[Boltzmann equation in r²SCAN] monoclinic Al₂LiF₇ (No. 15), temperature: 300, grain: 20: mean lattice thermal conductivity at 300 K by the Boltzmann equation in r2SCAN = 3.91 W/(m K), lattice thermal conductivity in its worst direction at 300 K by the Boltzmann equation in r2SCAN = 1.70 W/(m K), ratio of the best direction's lattice thermal conductivity to the worst's at 300 K by the Boltzmann equation in r2SCAN = 3.59, mean width of the phonons, as a share of their frequency, at 300 K by the Boltzmann equation in r2SCAN = 5.90 %, share of the lattice thermal conductivity that is tunnelling between modes at 300 K by the Boltzmann equation in r2SCAN = 21.67 %, mean lattice thermal conductivity in r2SCAN at 300 K in grains of 20 nm = 3 W/(m K)
[Boltzmann equation in r²SCAN+rVV10] orthorhombic HfPbSe₃ (No. 62), temperature: 300: mean lattice thermal conductivity at 300 K by the Boltzmann equation in r2SCAN = 1.20 W/(m K), lattice thermal conductivity in its worst direction at 300 K by the Boltzmann equation in r2SCAN = 0.50 W/(m K), ratio of the best direction's lattice thermal conductivity to the worst's at 300 K by the Boltzmann equation in r2SCAN = 4.85, mean width of the phonons, as a share of their frequency, at 300 K by the Boltzmann equation in r2SCAN = 2.70 %, share of the lattice thermal conductivity that is tunnelling between modes at 300 K by the Boltzmann equation in r2SCAN = 8.51 %
[Boltzmann equation in r²SCAN] tetragonal AlGaAuCuTe₄ (No. 82), temperature: 300: mean lattice thermal conductivity at 300 K by the Boltzmann equation in r2SCAN = 1.40 W/(m K), lattice thermal conductivity in its worst direction at 300 K by the Boltzmann equation in r2SCAN = 1.18 W/(m K), ratio of the best direction's lattice thermal conductivity to the worst's at 300 K by the Boltzmann equation in r2SCAN = 1.28, mean width of the phonons, as a share of their frequency, at 300 K by the Boltzmann equation in r2SCAN = 3.79 %, share of the lattice thermal conductivity that is tunnelling between modes at 300 K by the Boltzmann equation in r2SCAN = 6.66 %
[Boltzmann equation in r²SCAN+rVV10] KAg3Sn4Si6As12 (R3m), temperature: 300: mean lattice thermal conductivity at 300 K by the Boltzmann equation in r2SCAN = 0.97 W/(m K), lattice thermal conductivity in its worst direction at 300 K by the Boltzmann equation in r2SCAN = 0.93 W/(m K), ratio of the best direction's lattice thermal conductivity to the worst's at 300 K by the Boltzmann equation in r2SCAN = 1.06, mean width of the phonons, as a share of their frequency, at 300 K by the Boltzmann equation in r2SCAN = 1.44 %, share of the lattice thermal conductivity that is tunnelling between modes at 300 K by the Boltzmann equation in r2SCAN = 17.56 %
[Boltzmann equation in r²SCAN] orthorhombic WCs₂Se₂S₂ (No. 62), temperature: 300: mean lattice thermal conductivity at 300 K by the Boltzmann equation in r2SCAN = 0.24 W/(m K), lattice thermal conductivity in its worst direction at 300 K by the Boltzmann equation in r2SCAN = 0.22 W/(m K), ratio of the best direction's lattice thermal conductivity to the worst's at 300 K by the Boltzmann equation in r2SCAN = 1.28, mean width of the phonons, as a share of their frequency, in r2SCAN at 300 K = 7.9 %, share of the lattice thermal conductivity that is tunnelling between modes in r2SCAN at 300 K = 40 %
[Boltzmann equation in r²SCAN+rVV10] monoclinic RuSbAs (No. 14), temperature: 300: mean lattice thermal conductivity at 300 K by the Boltzmann equation in r2SCAN = 20.45 W/(m K), lattice thermal conductivity in its worst direction at 300 K by the Boltzmann equation in r2SCAN = 16.57 W/(m K), ratio of the best direction's lattice thermal conductivity to the worst's at 300 K by the Boltzmann equation in r2SCAN = 1.38, mean width of the phonons, as a share of their frequency, at 300 K by the Boltzmann equation in r2SCAN = 0.30 %, share of the lattice thermal conductivity that is tunnelling between modes at 300 K by the Boltzmann equation in r2SCAN = 1.00 %
[Boltzmann equation in r²SCAN] double perovskite NbAlSr₂O₆, temperature: 300: mean lattice thermal conductivity at 300 K by the Boltzmann equation in r2SCAN = 9.06 W/(m K), lattice thermal conductivity in r2SCAN at 300 K in the worst direction = 9.10 W/(m K), ratio of the best direction's lattice thermal conductivity to the worst's at 300 K by the Boltzmann equation in r2SCAN = 1.00, mean width of the phonons, as a share of their frequency, at 300 K by the Boltzmann equation in r2SCAN = 2.03 %, share of the lattice thermal conductivity that is tunnelling between modes at 300 K by the Boltzmann equation in r2SCAN = 8.03 %
[Boltzmann equation in r²SCAN+rVV10] tetragonal ZnCdHg₂S₄ (No. 82), temperature: 300: mean lattice thermal conductivity at 300 K by the Boltzmann equation in r2SCAN = 0.73 W/(m K), lattice thermal conductivity in its worst direction at 300 K by the Boltzmann equation in r2SCAN = 0.70 W/(m K), ratio of the best direction's lattice thermal conductivity to the worst's at 300 K by the Boltzmann equation in r2SCAN = 1.05, mean width of the phonons, as a share of their frequency, in r2SCAN with dispersion forces at 300 K = 3.9 %, share of the lattice thermal conductivity that is tunnelling between modes at 300 K by the Boltzmann equation in r2SCAN = 16.10 %
[Boltzmann equation in r²SCAN] orthorhombic ZnPbO₂ (No. 61), temperature: 300: mean lattice thermal conductivity at 300 K by the Boltzmann equation in r2SCAN = 0.90 W/(m K), mean width of the phonons, as a share of their frequency, in r2SCAN at 300 K = 5.9 %
[Boltzmann equation in r²SCAN+rVV10] Cd2ZnBe7Te10 (P-4m2), temperature: 300: mean lattice thermal conductivity at 300 K by the Boltzmann equation in r2SCAN = 8.16 W/(m K), lattice thermal conductivity in r2SCAN with dispersion forces at 300 K in the worst direction = 2.98 W/(m K), ratio of the lattice thermal conductivity in r2SCAN with dispersion forces at 300 K in the best direction to that in the worst = 3.6, mean width of the phonons, as a share of their frequency, in r2SCAN with dispersion forces at 300 K = 0.9 %, share of the lattice thermal conductivity that is tunnelling between modes at 300 K by the Boltzmann equation in r2SCAN = 2.07 %
[Boltzmann equation in r²SCAN] cubic MoCs₂SiN₄ (No. 216), temperature: 300: mean lattice thermal conductivity at 300 K by the Boltzmann equation in r2SCAN = 7.17 W/(m K), lattice thermal conductivity in its worst direction at 300 K by the Boltzmann equation in r2SCAN = 7.17 W/(m K), ratio of the best direction's lattice thermal conductivity to the worst's at 300 K by the Boltzmann equation in r2SCAN = 1.00, mean width of the phonons, as a share of their frequency, in r2SCAN at 300 K = 1.7 %
[Boltzmann equation in r²SCAN] rhombohedral AgYO₂ (No. 166), temperature: 300: mean lattice thermal conductivity at 300 K by the Boltzmann equation in r2SCAN = 15.71 W/(m K), lattice thermal conductivity in its worst direction at 300 K by the Boltzmann equation in r2SCAN = 13.68 W/(m K), ratio of the best direction's lattice thermal conductivity to the worst's at 300 K by the Boltzmann equation in r2SCAN = 1.44, mean width of the phonons, as a share of their frequency, at 300 K by the Boltzmann equation in r2SCAN = 2.05 %, share of the lattice thermal conductivity that is tunnelling between modes at 300 K by the Boltzmann equation in r2SCAN = 0.79 %
[Boltzmann equation in r²SCAN+rVV10] ThSnNSeI (Pmmn), temperature: 300: mean lattice thermal conductivity at 300 K by the Boltzmann equation in r2SCAN = 3.33 W/(m K), lattice thermal conductivity in its worst direction at 300 K by the Boltzmann equation in r2SCAN = 0.28 W/(m K), ratio of the best direction's lattice thermal conductivity to the worst's at 300 K by the Boltzmann equation in r2SCAN = 18.00, mean width of the phonons, as a share of their frequency, at 300 K by the Boltzmann equation in r2SCAN = 2.91 %, share of the lattice thermal conductivity that is tunnelling between modes at 300 K by the Boltzmann equation in r2SCAN = 3.41 %
[Boltzmann equation in r²SCAN+rVV10] monoclinic Pt₃Tl₂Sb₂O₁₂ (No. 12), temperature: 300: mean lattice thermal conductivity at 300 K by the Boltzmann equation in r2SCAN = 34.43 W/(m K), lattice thermal conductivity in its worst direction at 300 K by the Boltzmann equation in r2SCAN = 0.40 W/(m K), ratio of the lattice thermal conductivity in r2SCAN with dispersion forces at 300 K in the best direction to that in the worst = 141.0, mean width of the phonons, as a share of their frequency, in r2SCAN with dispersion forces at 300 K = 1.0 %, share of the lattice thermal conductivity that is tunnelling between modes at 300 K by the Boltzmann equation in r2SCAN = 3.00 %
[Boltzmann equation in r²SCAN] Ca3Sb2 (Pnma), temperature: 300: mean lattice thermal conductivity at 300 K by the Boltzmann equation in r2SCAN = 1.70 W/(m K), lattice thermal conductivity in its worst direction at 300 K by the Boltzmann equation in r2SCAN = 1.36 W/(m K), ratio of the best direction's lattice thermal conductivity to the worst's at 300 K by the Boltzmann equation in r2SCAN = 1.53, mean width of the phonons, as a share of their frequency, at 300 K by the Boltzmann equation in r2SCAN = 1.95 %, share of the lattice thermal conductivity that is tunnelling between modes at 300 K by the Boltzmann equation in r2SCAN = 11.49 %
[Boltzmann equation in r²SCAN+rVV10] Ge3SiTe6 (R3), temperature: 300: mean lattice thermal conductivity at 300 K by the Boltzmann equation in r2SCAN = 0.59 W/(m K), lattice thermal conductivity in its worst direction at 300 K by the Boltzmann equation in r2SCAN = 0.35 W/(m K), ratio of the best direction's lattice thermal conductivity to the worst's at 300 K by the Boltzmann equation in r2SCAN = 2.01, mean width of the phonons, as a share of their frequency, at 300 K by the Boltzmann equation in r2SCAN = 2.80 %, share of the lattice thermal conductivity that is tunnelling between modes at 300 K by the Boltzmann equation in r2SCAN = 15.35 %
[Boltzmann equation in r²SCAN] tetragonal SnCd₄As₂Se₃ (No. 119), temperature: 300: mean lattice thermal conductivity at 300 K by the Boltzmann equation in r2SCAN = 5.34 W/(m K), lattice thermal conductivity in its worst direction at 300 K by the Boltzmann equation in r2SCAN = 4.27 W/(m K), ratio of the best direction's lattice thermal conductivity to the worst's at 300 K by the Boltzmann equation in r2SCAN = 1.38, mean width of the phonons, as a share of their frequency, in r2SCAN at 300 K = 2.3 %, share of the lattice thermal conductivity that is tunnelling between modes at 300 K by the Boltzmann equation in r2SCAN = 2.18 %
[Boltzmann equation in r²SCAN] rhombohedral CdMg₇O₈ (No. 166), temperature: 300: mean lattice thermal conductivity at 300 K by the Boltzmann equation in r2SCAN = 15.91 W/(m K), lattice thermal conductivity in r2SCAN at 300 K in the worst direction = 8.59 W/(m K), ratio of the lattice thermal conductivity in r2SCAN at 300 K in the best direction to that in the worst = 2.3, mean width of the phonons, as a share of their frequency, in r2SCAN at 300 K = 1.1 %, share of the lattice thermal conductivity that is tunnelling between modes at 300 K by the Boltzmann equation in r2SCAN = 5.73 %
[Boltzmann equation in r²SCAN+rVV10] BN (F-43m), temperature: 300, grain: 2: mean lattice thermal conductivity at 300 K by the Boltzmann equation in r2SCAN = 867.82 W/(m K), lattice thermal conductivity in its worst direction at 300 K by the Boltzmann equation in r2SCAN = 867.82 W/(m K), ratio of the best direction's lattice thermal conductivity to the worst's at 300 K by the Boltzmann equation in r2SCAN = 1.00, mean width of the phonons, as a share of their frequency, at 300 K by the Boltzmann equation in r2SCAN = 0.00 %, share of the lattice thermal conductivity that is tunnelling between modes at 300 K by the Boltzmann equation in r2SCAN = 0.00 % [observed: thermal conductivity = 600 W/(m K) (cubic, polycrystal)]
[Boltzmann equation in r²SCAN] trigonal Be₄HgTe₂Se₂ (No. 156), temperature: 300: mean lattice thermal conductivity at 300 K by the Boltzmann equation in r2SCAN = 10.99 W/(m K), lattice thermal conductivity in r2SCAN at 300 K in the worst direction = 3.76 W/(m K), ratio of the lattice thermal conductivity in r2SCAN at 300 K in the best direction to that in the worst = 3.9, mean width of the phonons, as a share of their frequency, in r2SCAN at 300 K = 0.9 %, share of the lattice thermal conductivity that is tunnelling between modes at 300 K by the Boltzmann equation in r2SCAN = 0.62 %
[Boltzmann equation in r²SCAN] TlPb6BiNiSi6O21 (R3c), temperature: 300 (remark: without scattering by spins): mean lattice thermal conductivity at 300 K by the Boltzmann equation in r2SCAN = 0.71 W/(m K), lattice thermal conductivity in its worst direction at 300 K by the Boltzmann equation in r2SCAN = 0.61 W/(m K), ratio of the best direction's lattice thermal conductivity to the worst's at 300 K by the Boltzmann equation in r2SCAN = 1.48
[Boltzmann equation in r²SCAN] 2H-CuAlO2 (P63/mmc), temperature: 300: mean lattice thermal conductivity at 300 K by the Boltzmann equation in r2SCAN = 64.24 W/(m K), lattice thermal conductivity in its worst direction at 300 K by the Boltzmann equation in r2SCAN = 55.78 W/(m K), ratio of the best direction's lattice thermal conductivity to the worst's at 300 K by the Boltzmann equation in r2SCAN = 1.46, mean width of the phonons, as a share of their frequency, at 300 K by the Boltzmann equation in r2SCAN = 1.90 %, share of the lattice thermal conductivity that is tunnelling between modes at 300 K by the Boltzmann equation in r2SCAN = 0.34 % [observed: CuAlO2 (delafossite, R-3m): thermal conductivity = 3.5 W/(m K) (298 K, bulk material)]
[Boltzmann equation in r²SCAN+rVV10] orthorhombic CdCs₂Te₂ (No. 72), temperature: 300: mean lattice thermal conductivity at 300 K by the Boltzmann equation in r2SCAN = 0.63 W/(m K), lattice thermal conductivity in its worst direction at 300 K by the Boltzmann equation in r2SCAN = 0.41 W/(m K), ratio of the best direction's lattice thermal conductivity to the worst's at 300 K by the Boltzmann equation in r2SCAN = 2.35, mean width of the phonons, as a share of their frequency, in r2SCAN with dispersion forces at 300 K = 3.6 %, share of the lattice thermal conductivity that is tunnelling between modes in r2SCAN with dispersion forces at 300 K = 13 %
[Boltzmann equation in r²SCAN] Mg2SiO4 (Fd-3m), temperature: 300, grain: 20: mean lattice thermal conductivity at 300 K by the Boltzmann equation in r2SCAN = 33.38 W/(m K), lattice thermal conductivity in its worst direction at 300 K by the Boltzmann equation in r2SCAN = 33.38 W/(m K), ratio of the best direction's lattice thermal conductivity to the worst's at 300 K by the Boltzmann equation in r2SCAN = 1.00, mean width of the phonons, as a share of their frequency, at 300 K by the Boltzmann equation in r2SCAN = 0.79 %, share of the lattice thermal conductivity that is tunnelling between modes at 300 K by the Boltzmann equation in r2SCAN = 1.96 %, mean lattice thermal conductivity in r2SCAN at 300 K in grains of 20 nm = 10.4 W/(m K) [observed: Mg2SiO4 (forsterite, Pnma): thermal conductivity = 4.8 W/(m K) (298 K, average of literature measurements, mostly 20-35 C)]